DFT results

Q: What does PBE+D3(BJ) give for TaReS2Se2 (P-6m2)?
A: The D(E) averaged from about 0.2 eV below to about 0.2 eV above EF is 0.755 states/eV per atom.

Q: What does GGA-PBE give for HfVSi2 (Pmn2_1)?
A: The D(E) averaged from about 0.2 eV below to about 0.2 eV above EF is 0.623 states/eV per atom.

Q: What does RPBE give for Co3Pd (C2/m) (spin-unpolarized)?
A: The D(E) averaged from about 0.2 eV below to about 0.2 eV above EF is 2.426 states/eV per atom and the mean magnitude of the group velocity on the Fermi surface is 1.963 10⁵ m/s.

Task: estimate the GGA-PBE result for sudburyite (PdSb) (P63/mmc) (+4.5% biaxial strain in the (10-10) plane, other dimensions held).
Answer: D(E) averaged from about 0.2 eV below to about 0.2 eV above EF 0.488 states/eV per atom, energy relative to the unstrained structure 52.08 meV atom⁻¹ and avg. in-plane stress (+ = tension) 7.901 GPa